{"formula": "YCu2Ga2", "sg": "P4/nmm", "case": "(1 0 0) face, 8.1 Å slab", "xc": "r2SCAN+SOC", "remark": "doubtful", "DOS within ~0.2 eV of E_F [states/eV per atom]": 0.449}
{"formula": "MgYSn2", "sg": "P4/mmm", "case": "point defect Li_{Mg}, substituted fraction x = 1/8", "xc": "SevenNet-0 (machine-learned potential)", "ΔE_sub [eV]": -0.38}